* Ti5AlSiC3 in R3m, no. 160, neutral Al-on-Si antisite defect, 40-atom supercell: DFT-PBEsol average outward displacement of the defect's nearest neighbors 0.045 angstrom, displacement d_max of the most displaced host atom 0.054 angstrom
* Mg2AlB6 in P6/mmm, no. 191, neutral B vacancy defect (site 1 of 2), 36-atom supercell: DFT-PBEsol average outward displacement of the defect's nearest neighbors 0.113 angstrom, displacement d_max of the most displaced host atom 0.114 angstrom
* Al2TaVO8 in Cm, no. 8, neutral Al vacancy defect (site 1 of 2), 36-atom supercell: DFT-PBEsol average outward displacement of the defect's nearest neighbors 0.134 angstrom, displacement d_max of the most displaced host atom 0.293 angstrom
* YSc5In2N8 in R3m, no. 160, neutral In vacancy defect (site 2 of 2), 48-atom supercell: DFT-r2SCAN average outward displacement of the defect's nearest neighbors 0.120 angstrom, displacement d_max of the most displaced host atom 0.128 angstrom